Calculated properties

Crystal; Space group; observed; Functional; Result
Al2SbP; I-42d; -; HSE; "ε∞ 8.88; index of refraction 2.98; birefringence 0.003; below-bandgap Fresnel reflectance 0.248; optical polarizability 16.9 Å³ per formula unit"
BaSrSe₂O₈; R3̄; -; HSE; "ε∞ 2.72; index of refraction 1.65; birefringence 0.033; below-bandgap Fresnel reflectance 0.060; optical polarizability 16.5 Å³ per formula unit"
rhombohedral B₄C; R3̄m; refractive index = 3.19 (at 18500 nm); HSE; "ε∞ 7.24; index of refraction 2.69; birefringence 0.256; below-bandgap Fresnel reflectance 0.210; optical polarizability 5.94 Å³ per formula unit"
MnK₆S₄; P6₃mc; -; r2SCAN+rVV10 and HSE06; "ε∞ 3.25; lattice contribution to the permittivity ε_latt 3.21; index of refraction 1.80; birefringence 0.014; below-bandgap Fresnel reflectance 0.082; optical polarizability 32.4 Å³ per formula unit"
Sr₄BaS₅; Immm; -; HSE; "ε∞ 4.23; index of refraction 2.06; birefringence 0.002; below-bandgap Fresnel reflectance 0.119; optical polarizability 35.0 Å³ per formula unit"
Zn₃Ca₄F₁₄; P6̄2m; -; HSE; "ε∞ 2.28; index of refraction 1.51; birefringence 0.007; below-bandgap Fresnel reflectance 0.041; optical polarizability 17.8 Å³ per formula unit"
Sc₇NiBr₁₂; R3̄; -; HSE; "ε∞ 5.88; index of refraction 2.42; birefringence 0.255; below-bandgap Fresnel reflectance 0.173; optical polarizability 76.5 Å³ per formula unit"
LiH₂PO₂; C2/m; -; HSE; "ε∞ 2.16; index of refraction 1.47; birefringence 0.065; below-bandgap Fresnel reflectance 0.036; optical polarizability 4.86 Å³ per formula unit"